Computed values

Within r²SCAN+rVV10, AgCu₃Al₄Se₈ (silver copper aluminum selenide) (P1, no. 1) is found to have a net magnetic moment of 0.00 μB/atom.
Within r2SCAN, Ca2InPN4 (I-4) is found to have a net magnetic moment of 0.00 μB/atom.